First-principles data

formula & symmetry & case & functional & remark & energy relative to the R3 order [meV/atom] \\
\hline
GaAl3O6 & R-3 & R-3 order with 12% unlike pairs & PBE & doubtful: it includes the strain energy of another functional's geometry & 1.529 \\